{"formula": "GaAl2PSb2", "sg": "Cm", "case": "(010) surface, 8.4 Å film", "xc": "DFT-LDA", "ionisation energy [eV]": 5.09}
{"formula": "TiMnFeCo", "sg": "#216", "xc": "vdW-DF-C09", "net magnetic moment μ [μB/atom]": 1.04}